DFT-PBEsol gives anti-K2NiF4-type Ca4As2O ((100)-plane biaxial strain: +0.75%) a cell volume per atom of 22 Å³/atom.
DFT-PBEsol predicts that Ti2GeN [P63/mmc] has a cell volume per atom of 13 Å³/atom.
SOGGA11 predicts that Co1 Fe5 Si2 [P-4m2] has a cell volume per atom of 11 Å³/atom.
SG4 predicts that Ti1 V2 W1 [Immm] has a cell volume per atom of 15 Å³/atom.
DFT-PBEsol predicts that Ag2 Al3 Fe1 Ga3 [P-62m] has a cell volume per atom of 15 Å³/atom.
mBEEF predicts that Al4 Ni3 Rh1 [P4/mmm] has a cell volume per atom of 12 Å³/atom.
PET-OMat-S (machine-learned potential) gives Ti2NbCrC3 [Cm] a cell volume per atom of 11 Å³/atom.
PET-OMat-S (machine-learned potential) predicts that Pb1 Te5 Zn4 [R-3m] (at 4 gigapascals) has a cell volume per atom of 24 Å³/atom.